Calculations on a (010)-oriented surface of Sn<sub>4</sub>RhLa<sub>2</sub> (Amm2, No. 38) (11.5 Å film) with r²SCAN+SOC yield a work function of 3.68 eV. With GGA-PBEsol, we obtain for a neutral hafnium vacancy (VHf) in Hf<sub>3</sub>La<sub>2</sub>O<sub>9</sub> (I23, No. 197) (28-atom cell) a net spin moment of the cell of 4 μB and a largest spin moment on one atom of 0.653 μB. Calculations on phosphorus replacing sulfur (PS) (site 3 of 4) in TaZr<sub>2</sub>HfS<sub>8</sub> (C2/m, No. 12) (1 in 16) with r²SCAN+SOC yield a density of states within about 0.4 eV of the Fermi level of 0.310 states/eV per atom. With r²SCAN, we obtain for NaH2S2O4 (C2) a lattice constant a of 14.50 Å and a lattice constant c of 5.422 Å. Calculations on a (110)-oriented surface of PdCoTi<sub>2</sub> (P4/mmm, No. 123) (5.9 Å film) with r²SCAN (remark: doubtful) yield a work function of 4.04 eV. Calculations on aluminum replacing germanium (AlGe) in YMgGe (I4/mmm, No. 139) (1 in 10) with r²SCAN yield a substitution energy of 1.60 eV. Calculations on a neutral C vacancy (site 4 of 4) in GeSi3C3Sn (C2) (32-atom cell, from the pure elements) with PET-MAD-S 1.6 (machine-learned potential) yield a formation energy of 2.43 eV. Calculations on germanium replacing antimony (GeSb) in CuEuSb (P6<sub>3</sub>/mmc, No. 194) (1 in 8) with GGA-PBEsol yield a spin polarisation near the Fermi level of 95.98 %, a net spin moment of the cell of 55.19 μB and a largest spin moment on one atom of 6.803 μB.